Computed values

## zinc-blende CdS in F-43m, -0.75% biaxial strain in the (111) plane
Stillinger-Weber (force field) results
energy relative to the unstrained cell: 1.224 meV/atom
mean in-plane stress, positive in tension: -1.064 GPa

## ordered Ta0.5Nb0.5N in #187, +3.6% biaxial strain in the (10-10) plane, other dimensions held
PET-OMat-S (machine-learned potential) results
energy relative to the unstrained cell: 61.89 meV/atom
mean in-plane stress, positive in tension: 23.62 GPa

## InGaSeTe in Fmmm, +1.5% biaxial strain in the (001) plane
PET-MAD-S 1.6 (machine-learned potential) results
energy relative to the unstrained cell: 1.968 meV/atom
mean in-plane stress, positive in tension: 0.711 GPa

## BN, nanosheet, +2.4% uniaxial strain along a shortest lattice vector, other dimensions held
r2SCAN results
energy relative to the unstrained cell: 14.21 meV/atom
uniaxial stress, positive in tension: 6.858 N/m

## ordered ZrSn0.5Si0.5O4 in #119, +1% biaxial strain in the (001) plane
CHGNet 0.3.0+D3(BJ) (machine-learned potential) results
energy relative to the unstrained cell: 2.202 meV/atom
mean in-plane stress, positive in tension: 2.741 GPa

## TaMo in #221, +3.6% shear strain between [001] and [110]
PET-OMat-S (machine-learned potential) results
energy relative to the unstrained cell: 2.921 meV/atom
shear stress: 1.613 GPa

## ordered Zr0.25Ti0.75O2 in #21, +2.4% biaxial strain in the (010) plane, other dimensions held
rigid-ion Morse (force field) results
energy relative to the unstrained cell: 20.54 meV/atom
mean in-plane stress, positive in tension: 10.49 GPa

## Bi4PO4I in #12, +0.75% biaxial strain in the (001) plane
PBEsol results
energy relative to the unstrained cell: 0.766 meV/atom
mean in-plane stress, positive in tension: 1.012 GPa

## LiCaMg2 in #123, +3.6% biaxial strain in the (001) plane, other dimensions held
PBEsol results
remark: doubtful
energy relative to the unstrained cell: 11.47 meV/atom

## ordered Mg0.5Zn0.5SnO3 in #146, +2.4% biaxial strain in the (0001) plane
PBEsol results
remark: doubtful
energy relative to the unstrained cell: 13.42 meV/atom

## ScInB2O6 in #148, +2.4% uniaxial strain along [1-100]
PET-MAD-S 1.6 (machine-learned potential) results
energy relative to the unstrained cell: 4.150 meV/atom
uniaxial stress, positive in tension: 5.460 GPa

## ordered Ga0.5Al0.5P in #160, -3% uniaxial strain along [1-100]
GFN1-xTB (tight binding) results
energy relative to the unstrained cell: 6.434 meV/atom
uniaxial stress, positive in tension: -3.126 GPa

## 21R-SiC in #160, +4.5% uniaxial strain along [0001], other dimensions held
non-SCC DFTB (tight binding) results
energy relative to the unstrained cell: 14.19 meV/atom
uniaxial stress, positive in tension: 5.357 GPa

## ordered W0.25Mo0.75Ru3 in #25, -3% uniaxial strain along [001]
PBEsol results
remark: doubtful
energy relative to the unstrained cell: 18.08 meV/atom

## NiAl2 in P21/m, +2.25% shear strain between [100] and [010]
PET-OMat-S (machine-learned potential) results
energy relative to the unstrained cell: 0.626 meV/atom
shear stress: 0.661 GPa

## La4AgAuCu2Se8 in #3, +3% uniaxial strain along [010], other dimensions held
PBEsol results
energy relative to the unstrained cell: 3.914 meV/atom
uniaxial stress, positive in tension: 1.793 GPa

## BaFCl in P4/nmm, -0.5% biaxial strain in the (100) plane
PET-OMat-S (machine-learned potential) results
energy relative to the unstrained cell: 0.287 meV/atom
mean in-plane stress, positive in tension: -0.377 GPa

## AlN, +3% uniaxial strain along [11-20]
PET-MAD-S 1.6 (machine-learned potential) results
energy relative to the unstrained cell: 9.216 meV/atom
uniaxial stress, positive in tension: 9.218 GPa

## Pb6OTe5 in C2/m, -2.4% biaxial strain in the (001) plane
PBE results
energy relative to the unstrained cell: 5.718 meV/atom
mean in-plane stress, positive in tension: -1.241 GPa

## rock-salt SrTe, +1.2% uniaxial strain along [001]
LDA results
energy relative to the unstrained cell: 1.350 meV/atom
uniaxial stress, positive in tension: 1.059 GPa

## ordered InTe0.5Se0.25S0.25 in #156, +1% uniaxial strain along [11-20], other dimensions held
PBE+D3(BJ) results
energy relative to the unstrained cell: 0.313 meV/atom
uniaxial stress, positive in tension: 0.569 GPa

## GdLaRu4Si4 in #65, +1% biaxial strain in the (010) plane
MACE-MPA-0 (machine-learned potential) results
energy relative to the unstrained cell: 2.983 meV/atom
mean in-plane stress, positive in tension: 2.716 GPa

## Mg2Zn2SeTe3 in Fmm2, -1.5% uniaxial strain along [100]
MACE-MPA-0 (machine-learned potential) results
energy relative to the unstrained cell: 1.002 meV/atom
uniaxial stress, positive in tension: -0.710 GPa

## CuAu-type Ga0.5In0.5P, +2.4% biaxial strain in the (001) plane
PET-OMat-S (machine-learned potential) results
energy relative to the unstrained cell: 8.127 meV/atom
mean in-plane stress, positive in tension: 2.239 GPa